TiFeCoAl in F-43m, No. 216, n-type conduction
functional: HSE06+SOC
thermopower at 300 K for a doping level of 1e+18 cm⁻³: -710 uV/K
thermopower at 300 K for a doping level of 1e+19 cm⁻³: -512 uV/K
thermopower at 300 K for a doping level of 1e+20 cm⁻³: -315 uV/K
thermopower at 300 K for a doping level of 1e+21 cm⁻³: -130 uV/K

Ba2Pd(PO4)2 in C2/m, No. 12, n-type conduction
functional: r²SCAN+SOC
thermopower at 900 K for a doping level of 1e+18 cm⁻³: -768 uV/K
thermopower at 900 K for a doping level of 1e+19 cm⁻³: -570 uV/K
thermopower at 900 K for a doping level of 1e+20 cm⁻³: -370 uV/K
thermopower at 900 K for a doping level of 1e+21 cm⁻³: -163 uV/K

BaSrTi2N4 in P4mm, No. 99, p-type carriers
functional: HSE06+SOC
thermopower at 600 K for a doping level of 1e+18 cm⁻³: 753 uV/K
thermopower at 600 K for a doping level of 1e+19 cm⁻³: 555 uV/K
thermopower at 600 K for a doping level of 1e+20 cm⁻³: 358 uV/K
thermopower at 600 K for a doping level of 1e+21 cm⁻³: 174 uV/K

Y3NiAlS7 in P63
functional: r2SCAN
Y root mean square displacement (1D RMSD) at 0 K: 0.041 Å
Ni root mean square displacement (1D RMSD) at 0 K: 0.046 Å
Al root mean square displacement (1D RMSD) at 0 K: 0.050 Å
S root mean square displacement (1D RMSD) at 0 K: 0.051 Å